Simulation summary

GGA-PBEsol run on trigonal PtAg2CuIn2 (P3m1) finished: E_f = -0.12 eV/atom
GGA-PBEsol run on tetragonal Ba4Ir4Ga2SiGe (I4mm) finished: E_f = -0.57 eV/atom
RPA@r2SCAN run on CaHgZnSi2 (I-4m2) finished: E_f = -0.12 eV/atom
PET-OMat-S (machine-learned potential) run on tetragonal Mn2Ni2PdCu (I4/mmm), I4/mmm chemical order, 56% hetero-pairs finished: E_f = -0.06 eV/atom
GGA-PBEsol run on orthorhombic InSnBi (Pnma) finished: E_f = 0.03 eV/atom
mBEEF run on Pd2PtC2 (C2) (remark: doubtful: it includes the strain energy of another functional's geometry) finished: E_f = 0.78 eV/atom
DFT-LDA run on cubic IrNi7 (Fm-3m) (remark: doubtful: it includes the strain energy of another functional's geometry) finished: E_f = 0.04 eV/atom
r2SCAN+D3(BJ) run on rhombohedral KHCl2 (R-3m) finished: E_f = -1.45 eV/atom
MACE-MPA-0 (machine-learned potential) run on BaPbTi2O6 (Cm) finished: E_f = -2.85 eV/atom
rSCAN run on C7H5N (Pc) (remark: doubtful: it includes the strain energy of another functional's geometry) finished: E_f = 0.13 eV/atom
PET-OMat-S (machine-learned potential) run on rhombohedral CoAgSn6 (R-3) finished: E_f = 0.05 eV/atom
HSE run on tetragonal ZrFe2In (P4/mmm) (remark: doubtful: it includes the strain energy of another functional's geometry) finished: E_f = 0.16 eV/atom
r²SCAN run on hexagonal Ni3CoInBi (P-6m2) finished: E_f = 0.26 eV/atom
GGA-PBEsol run on monoclinic RbLiH2Br2Cl2 (C2), C2 chemical order, 22% hetero-pairs finished: E_f = -1.17 eV/atom
HSE run on TiNb3C4 (Pmm2) finished: E_f = -0.35 eV/atom
RPA@r2SCAN run on rhombohedral ZnGeN2 (R-3m) finished: E_f = 0.68 eV/atom
r²SCAN run on monoclinic Cs2NbBr6 (C2/m) finished: E_f = -1.68 eV/atom
GGA-PBEsol run on BaMg2As2O8 (R-3) finished: E_f = -2.15 eV/atom
r²SCAN run on hexagonal MgYNi2 (P6_3/mmc) finished: E_f = -0.25 eV/atom
PET-MAD-S 1.6 (machine-learned potential) run on orthorhombic Na2AlF5 (Immm) finished: E_f = -3.50 eV/atom
GGA-PBEsol run on rhombohedral V5Al2C3 (R-3m) finished: E_f = -0.59 eV/atom
GGA-PBEsol run on pyrochlore Bi2Ir2O7 finished: E_f = -1.09 eV/atom
PBEsol+D3 run on monoclinic C2H9N4Se4P (Cc) (remark: doubtful: it includes the strain energy of another functional's geometry) finished: E_f = -0.26 eV/atom
r²SCAN run on monoclinic Co6Ag (C2/m) finished: E_f = 0.17 eV/atom